Computed values

Q: What does DFT (r2SCAN) give for Ca4IrIn (P-1)?
A: The volume is 30 Å³/atom.